First-principles data

Within DFT-r2SCAN, HfMn6Ge6 (P6/mmm) is found to have a states at Fermi level with spin-orbit coupling of 0.25 per eV per atom.
Within r²SCAN+rVV10, Rb2KTl3Br6 (rubidium potassium thallium bromide) (C2/m) is found to have a formation energy of -1.4 eV/atom.
Within DFT-HSE06, Rb5IBr4 (Immm) is found to have a calculated band gap of 5.0 eV.
Li4RaB2N4 (C2/c) was studied in r²SCAN shifted to the HSE06 gap, where its refractive index at long wavelengths equals 2.01, its electronic permittivity equals 4.03, its refractive index at 589 nm equals 2.06, its birefringence at long wavelengths equals 0.138, its birefringence at 589 nm equals 0.154 and its Abbe number equals 26.
Within DFT-r2SCAN, Ba2AlRuO6 (barium aluminum ruthenium oxide) (R-3m) is found to have an electrons per atom (filled shells, Ba 5p) of 5.9, a band centre from the valence band top (filled shells, Ba 5p) of -10.83 eV, an electrons per atom (filled shells, Al 3p) of 0.6, a band centre from the valence band top (filled shells, Al 3p) of -4.37 eV, an electrons per atom (filled shells, Ru 4d) of 5.7 and a band centre from the valence band top (filled shells, Ru 4d) of -4.05 eV.
Cu(H3PO4)2(H2PO4)2 (P-1) was studied in r²SCAN+U+rVV10, where its largest spin moment within a sphere equals 0.77 μB.
Na5GdMo4O16 (I41/a) was studied in DFT-r2SCAN, where its volume equals 14 Å³/atom.
Within r²SCAN+U+rVV10, K2WBr4Cl2 (C2/m) is found to have a hole mass (at 11° from the normal to the bc plane) of 1.6 m_e, a hole mass (at 11° from c) of 3.9 m_e and a hole mass (along b) of 3.9 m_e.